monoclinic BaLi2SiTe3Se (Cm, no. 8); DFT (PBEsol); mean distance from the Li site to its 4 nearest neighbours 2.769 Å
monoclinic MgLi2SiSSe3 (Cm, no. 8); r2SCAN meta-GGA; mean distance from the Li site to its 4 nearest neighbours 2.494 Å
monoclinic Li2TeS3 (Cc, no. 9); DFT (PBEsol); mean distance from the Li site to its 4 nearest neighbours 2.598 Å
Li3PSSe3 (Cm); r2SCAN meta-GGA; mean distance from the Li site to its 4 nearest neighbours 2.543 Å